First-principles data

We ran hybrid DFT (HSE06) on Fe incorporated on the Ga sublattice paired with In incorporated on the Ga sublattice (Fe(Ga)–In(Ga)) in hexagonal gallium nitride (charge 0, spin 5/2, about Cs symmetry, nucleus: Ga with 4 N at 1.94 to 1.95 Å, 3.24 Å from the atom with the most spin, mean of 2 alike) and found that its quadrupole coupling eQVzz/h of ⁶⁹Ga is -3.84 MHz, its field-gradient asymmetry η is 0.78, its net spin on the atom (in its Voronoi cell) is 0.009 electrons, its net s spin on the atom (in its PAW sphere) is 0.002 electrons, its net p spin on the atom (in its PAW sphere) is 0.004 electrons and its net d spin on the atom (in its PAW sphere) is 0.003 electrons. We ran DD-PBE0 on HSE06 geometries on Be on Ga's site next to F on O's site in beta-Ga2O3 (space group C2/m) (charge +1, spin 1/2, on the Ga site with 4 O at a mean 1.84 Å and the O site with 3 Ga at a mean 1.91 Å, about C1 symmetry, nucleus: Ga with 6 O at 1.91 to 2.13 Å, 2.13 Å from the atom with the most spin) and found that its quadrupole coupling eQVzz/h of ⁶⁹Ga is 17.5 MHz and its net spin on the atom (in its Voronoi cell) is -0.006 electrons.